First-principles data

- m-HfO$_{2}$, nitrogen incorporated on the oxygen sublattice neighboring hydrogen in an interstitial position, O site, CN = 4 (Hf), d$_{avg}$ = 2.20 Å, M = 1 μB (q = -1), 0 μB (q = -2), metastable at q = -1: HISS (remark: one charge is never the lowest (negative U); the pair isn't bound at some charges; one vibration describes it poorly; the host also self-traps holes; from an extrapolated curve; such barriers missed their lab check, and real ones can be far lower) classical capture barrier from the configuration-coordinate curves (hole capture at charge -2) 0.65 eV
- β-Si$_{3}$N$_{4}$, germanium incorporated on the silicon sublattice neighboring a nitrogen monovacancy, N site, CN = 3 (Si), d$_{avg}$ = 1.74 Å, M = 0 μB (q = +1), 1 μB (q = 0), metastable at q = 0: HSE06 (remark: such barriers missed their lab check, and real ones can be far lower) classical capture barrier from the configuration-coordinate curves (electron capture at charge +1) 0.81 eV, Marcus capture barrier (electron capture at charge +1) 0.65 eV, classical capture barrier from the configuration-coordinate curves (hole capture at charge 0) 2.40 eV, Marcus capture barrier (hole capture at charge 0) 2.05 eV
- 4H-SiC (P6$_{3}$mc), beryllium incorporated on the carbon sublattice, quasi-cubic C site, spin moment 3 μB in charge state +1 and 2 μB in charge state 0: HSE06 (remark: one charge is never the lowest (negative U); the same atoms are lower as another defect; the spin is unsure; from an extrapolated curve; such barriers missed their lab check, and real ones can be far lower) classical capture barrier from the configuration-coordinate curves (electron capture at charge +1) 1.46 eV
- quartz (SiO$_{2}$) (P3$_{2}$21), tin incorporated on the silicon sublattice, spin state with total moment 0 μB for defect charge 0 and 1 μB for defect charge -1: HSE06 (remark: the same atoms are lower as another defect; one vibration describes it poorly; such barriers missed their lab check, and real ones can be far lower) classical capture barrier from the configuration-coordinate curves (electron capture at charge 0) 0.00 eV, Marcus capture barrier (electron capture at charge 0) 0.01 eV